First-principles data

Formula	Space group	Functional	c33 [GPa]	c44 [GPa]	Poisson's ratio (Voigt–Reuss–Hill average)	Polycrystalline P-wave velocity [km s⁻¹]	Isotropic aggregate V_S [km s⁻¹]	Debye temperature from elastic constants [K]
BaLi2AgZn	I4mm, no. 107	HSE06	29.67	12.68	0.284	2.908	1.596	178.7
In3Ga3As4Bi2	P3m1, no. 156	PBEsol	90.31	18.83	0.312	3.579	1.871	204.4